compound  symmetry  functional  result
Al4N3P  P-43m, #215  r2SCAN  shear modulus (Hill average) 96.35 GPa; Young's modulus (Hill average) 241.3 GPa; elastic constant C11 243.5 GPa; elastic constant C12 122.0 GPa; elastic constant C44 131.2 GPa; Poisson's ratio (Hill average) 0.252
Ca2BaPAs  P4mm, #99  PBEsol  shear modulus (Hill average) 8.96 GPa; Young's modulus (Hill average) 24.42 GPa; elastic constant C11 55.21 GPa; elastic constant C12 11.14 GPa; elastic constant C13 23.17 GPa